Simulation summary

With HSE06 on r2SCAN geometries, we obtain for interstitial O at the threading mixed (a+c) dislocation in AlN in P6_3mc (b = (1/3)⟨11-23⟩, u = [0001], gliding on (1-100), lowest-energy core of those found, linear defect density 1/(10.0 Å)) (remark: not checked against measurements) a lowest-formation-energy charge state in the dislocation core, E_F at midgap of 0.00 e, a most stable charge state in the bulk with the Fermi level at mid-gap of 0.00 e, a +1/0 charge-state transition energy at the dislocation core, referenced to the bulk valence band edge of 1.64 eV, a 0/-2 charge-state transition energy at the dislocation core, referenced to the bulk valence band edge of 3.08 eV, a charge transition level ε(+3/+2) in the bulk, relative to the VBM of 0.32 eV and a charge transition level ε(+2/0) in the bulk, relative to the VBM of 1.78 eV.
With optB88-vdW on rev-vdW-DF2 geometries, we obtain for an ordered monolayer of the sulfonic acid C10H5F17O3S (R-SO3H → RSO3* + H*, R = 1H,1H,2H,2H-perfluorodecyl, H* on a surface anion) on bare ZnO(10-10) in the wurtzite structure (Γ = 1.99 molecules nm⁻², 1/cell) (remark: this kind of calculation missed its lab check; such changes were mostly too negative) a coating-induced work function change Δφ from the vacuum level shift under flat-band conditions of 0.81 eV.
With HSE06 on r2SCAN geometries, we obtain for a Ga atom (bonded to 4 O; 3.71 Å from the defect) at an O vacancy with one H 3.0 Å away (charge -1; as H on metal; the missing O was bonded to 3 Ga; the metals nearest to the vacant site are Ga at 1.5 Å, Ga at 1.8 Å, Ga at 2.3 Å, Ga at 3.2 Å and Ga at 3.5 Å) in Ga2O3 with an amorphous structure (remark: such values missed their lab check; a learned potential made the glass; metals trap two of the electrons) a ⁷¹Ga C_Q of -11.9 MHz.
With r²SCAN, we obtain for a complex of germanium incorporated on the zirconium sublattice and lanthanum incorporated on the zirconium sublattice in monoclinic ZrO2 (defect charge of -1) (remark: such values missed their lab check) an initial-state O 1s core-level binding energy shift relative to the pristine crystal for an atom 0.9 Å from the defect center of -0.30 eV, an initial-state O 1s core-level binding energy shift relative to the pristine crystal for an atom 2.0 Å from the defect center of 0.12 eV, an initial-state O 1s core-level binding energy shift relative to the pristine crystal for an atom 2.3 Å from the defect center of 0.10 eV, an initial-state O 1s core-level binding energy shift relative to the pristine crystal for an atom 2.6 Å from the defect center of -0.29 eV, an initial-state O 1s core-level binding energy shift relative to the pristine crystal for an atom 3.0 Å from the defect center of -0.08 eV and an initial-state O 1s core-level binding-energy shift relative to the perfect crystal (single atom 3.2 Å from the defect center, lower value of the 2 inequivalent sites at that distance) of -0.49 eV.